| Crystal | Space group | System | Functional | Result | experiment |
|---|---|---|---|---|---|
| CaYLiS3 | C2/m, no. 12 | - | r²SCAN | a 16.79 Å; b 3.867 Å; c 8.095 Å; density 3.027 g/cc; mean distance to the closest neighbouring atom 2.644 Å; conventional unit-cell parameter β 104.3 ° | - |
| NiAs-type IrSn | P63/mmc | +0.5% biaxial strain in the (11-20) plane | r²SCAN | a 4.000 Å; c 5.657 Å; density 13.25 g/cc; mean distance to the closest neighbouring atom 2.702 Å; d_min(Ir–first shell) 2.702 Å; d_max from Ir to its first coordination shell 2.829 Å | unstrained IrSn (NiAs type, P63/mmc): a = 3.99 Å |
| manganese monotelluride (MnTe) | Cmc2_1, no. 36 | +2.4% (100) biaxial strain | PBEsol | a 4.260 Å; b 7.549 Å; c 7.357 Å; density 5.124 g/cc; mean distance to the closest neighbouring atom 2.672 Å; d_min(Te–first shell) 2.672 Å | unstrained MnTe (hexagonal, P63/mmc): density 6 g/cm³ (298 K) |
| Cd2Zn3S2Te3 | R3m, no. 160 | - | HSE06 | a 4.265 Å; c 52.50 Å; density 5.228 g/cc; mean distance to the closest neighbouring atom 2.561 Å; d_min(Zn–first shell) 2.339 Å; d_max from Zn to its first coordination shell 2.646 Å | - |